Calculated properties

amorphous indium gallium zinc oxide with an atomic ratio of In:Ga:Zn = 1:2:1, O atom (bonded to 1 In, 1 Ga and 1 Zn; 3.98 Å from the defect) at an O vacancy (charge +2; the missing O was bonded to 3 Ga; nearest metals Ga at 2.5 Å, Ga at 2.6 Å, Ga at 2.8 Å, Zn at 3.5 Å and Ga at 3.6 Å) / HSE06 on r2SCAN geometries (remark: such values missed their lab check; a learned potential made the glass; includes a lasting rearrangement of the glass) / ¹⁷O QCC (C_Q): 5.50 MHz
interstitial H near the interface between nitrided SiO$_{2}$ and the polar faces of 4H-SiC, 1.0 Å into the amorphous SiO2 from interface 2, the C face, (000-1), of 4H-SiC against nitrided SiO2, bonded to 1 O at charge +1, bonded to 1 O at charge -1, Fermi level at the VBM of 4H-SiC, against H2 molecules / HSE (remark: one site in one model; not checked against measurements) / ΔH$_{f}$ (q = +1): -0.87 eV
clean CoSi$_{2}$(111) surface with Si–Co–Si trilayer termination, Cl atom (bonded to Ti, and to Si of the surface; one of 2 alike) of intact adsorbed TiCl4, coverage 0.91 per nm² / r2SCAN ΔSCF on r2SCAN+rVV10 geometries (remark: not checked against measurements; at best metastable, as a reacted form is lower) / Cl 2p3/2 binding energy plus the adsorbate-free surface's work function minus the 2p3/2 binding energy of Cl bonded to Ti in gaseous TiCl$_{4}$: -1.98 eV / Cl 2p3/2 binding-energy shift excluding final-state relaxation, relative to Cl bound to Ti in gaseous TiCl$_{4}$ and aligned to the vacuum level by adding the adsorbate-free work function: 0.52 eV / electronic relaxation part of the work-function-corrected chlorine 2p3/2 XPS shift vs. Cl attached to Ti in TiCl$_{4}$ vapour (Φ of the adsorbate-free surface added): -2.50 eV
process e⁻ + HfF$_{2}$(OH)$_{2}$ → HfF$_{2}$(OH) + OH⁻ (dissociative attachment, gas phase) / B2GP-PLYP-D3(BJ)//ωB97X-D3(BJ) (remark: not checked against measurements) / E$_{th}$ (thermochemical, 0 K): 4.02 eV